| compound | symmetry | method | remark | mixing energy relative to CsCdCl2Br and KCdCl2Br in the P4/mmm structure [meV atom⁻¹] |
|---|---|---|---|---|
| tetragonal CsKCd2Cl4Br2 | No. 139 | AM05 | doubtful: it includes the strain energy of another functional's geometry | 0.849 |